1. Sn2Ga4PtSr2 (I4/mmm): DFT (r2SCAN) interband imaginary permittivity ε″ at 0.5 eV 55, interband imaginary permittivity ε″ at 0.75 eV 51, interband imaginary permittivity ε″ at 1 eV 42, interband imaginary permittivity ε″ at 1.25 eV 25, interband imaginary permittivity ε″ at 1.5 eV 25, interband imaginary permittivity ε″ at 2 eV 22
2. ZnAu2Cu9 (P4/mmm): DFT (r2SCAN) interband imaginary permittivity ε″ at 0.5 eV 69, interband imaginary permittivity ε″ at 0.75 eV 24, interband imaginary permittivity ε″ at 1 eV 9.3, interband imaginary permittivity ε″ at 1.25 eV 4.5, interband imaginary permittivity ε″ at 1.5 eV 2.5, interband imaginary permittivity ε″ at 2 eV 5.8
3. YScAu2Si2 (P3m1): DFT (r2SCAN) interband imaginary permittivity ε″ at 3 eV 14, interband imaginary permittivity ε″ at 5 eV 9.6
4. Rh5PtGa6 (Immm): DFT (r2SCAN) interband imaginary permittivity ε″ at 3 eV 13, interband imaginary permittivity ε″ at 5 eV 5.9